Simulation summary

| formula | system | theory | remark | ΔBE(Ni 2p3/2) vs. the substrate peak [eV] |
|---|---|---|---|---|
| pristine (010) facet of Pnma NiSi (smallest lattice constant b) | surface Ni atom (bonded to H and 5 Si, and to Al of the adsorbate; 0.2 Å above the adsorbate-free surface's top heavy atom) beside intact adsorbed AlH3(NMe3), at a coverage of 0.89/nm² | PBEsol ΔSCF on r²SCAN+rVV10 geometries | its lab check passed, but had no case like this; the thin slab distorts; the surface is metastable, as it has a lower form; at best metastable, as a reacted form is lower | -0.49 |